DFT results

According to DFT (r2SCAN), the (001) face of ZrTa$_{2}$C$_{2}$ [Immm] has a surface energy of 2.78 J/m2. At the DFT (r2SCAN) level, the (001) face of Zr$_{3}$Re$_{3}$OsBe$_{2}$ [P4$_{3}$22] shows a surface energy of 2.69 J/m2. According to DFT (r2SCAN), the (112) face of T2-Ta$_{5}$SiB$_{2}$ has a surface energy of 3.17 J/m2. At the DFT (r2SCAN) level, the (11-20) surface of SrCuAlSi2S7 [P31] (remark: perhaps lowered by a distortion) shows a surface energy of 0.48 J/m2. According to DFT (r2SCAN), the (211) face of ErReB$_{4}$ [Pbam] has a surface energy of 2.37 J/m2. According to DFT (r2SCAN), the (10-11) face of Ta$_{8}$Ni$_{7}$B$_{6}$ [P-6] (no spin) has a surface energy of 2.33 J/m2. At the DFT (r2SCAN) level, the (102) face of Li$_{2}$ZnBe$_{3}$B$_{2}$O$_{8}$ [P-4] shows a surface energy of 1.03 J/m2. According to DFT (r2SCAN), the (217) face of Ta$_{5}$Ga$_{2}$N [I4/mmm] has a surface energy of 1.98 J/m2.